Computed values

HSE06 hybrid DFT gives interstitial carbon close to the interface of nitridated SiO$_{2}$ on the polar faces of 4H-SiC (0.6 Å into the amorphous SiO2 from interface 2, the C face, (000-1), of 4H-SiC against nitrided SiO2, bonded to 1 C + 3 Si at charge +2, bonded to 1 C + 2 Si at charge -4) (remark: one site in one model; shallow levels aren't counted; includes a wider rearrangement of the stack; its depth differs with its charge) an equilibrium charge state for E$_{F}$ = E$_{VBM}$ of 4H-SiC of 2 e and a q at E$_{F}$ = E$_{CBM}$ (4H-SiC) of 0.00 e.